Calculated properties

Ga7PSb6 in I-4m2 by HSE06 hybrid DFT → atomic volume 27.6 Å³/atom
Rb2LiIrI6 in P-3m1 by r2SCAN meta-GGA → atomic volume 39.4 Å³/atom